Simulation summary

the aqueous conversion of [MoOCl2(OH)(H2O)2] (distorted octahedral, doublet) to [MoOCl2(OH)(H2O)] (trigonal bipyramidal, doublet) (water in the balanced reaction taken as liquid) was studied in ωB97M-V/SMD//B3LYP-D4 with no outer waters (remark: not checked against measurements), where its standard Gibbs energy change at 25 °C equals 3.8 kJ/mol.

A Zn atom (bonded to 4 O; to 5 O without the defect; 2.46 Å from the defect) at interstitial H (charge -1; as a hydroxyl; nearest metals Zn at 2.5 Å, In at 2.6 Å, Ga at 2.6 Å, Zn at 2.6 Å and Zn at 2.7 Å) in amorphous mixed oxide of indium, gallium and zinc in the atomic proportions 2:1:2 was studied in HSE06 on r2SCAN geometries (remark: such values missed their lab check; a learned potential made the glass; it may ionize in a larger cell; metals trap two of the electrons, and in HSE06 such forms are almost never as stable as charge +1; the sign means little, as η is near 1), where its quadrupole coupling C_Q of ⁶⁷Zn equals 22.2 MHz.